Simulation summary

[r2SCAN+rVV10] otherwise H-passivated Ge(001)-2×1 surface, reaction PCl3(g) → PCl2* + Cl* (dissociative adsorption) at the two atoms of one dimer (bare Ge and bare Ge), 2.56 nm² cell: d_P-Ge (new bond, final state) = 2.37 Å, d_Cl-Ge (new bond, final state) = 2.19 Å